Simulation summary

bare Ni(111), ordered monolayer of the carboxylic acid C13H10O2 (R-COOH → RCOO* + ½ H2, R = biphenyl-4-yl), 3.85 molecules per nm², 2 per cell by rev-vdW-DF2 (remark: not checked against measurements; uncertain by about 0.2 μB) => Δμ_spin of the ferromagnetic slab (coated − uncoated) 0.1 μB per molecule